DFT results

Q: What does rVV10 give for monoclinic Mn2NbTe6 in C2/m (-0.8% biaxial strain parallel to (010))?
A: The net magnetization is 0.45 μB per atom.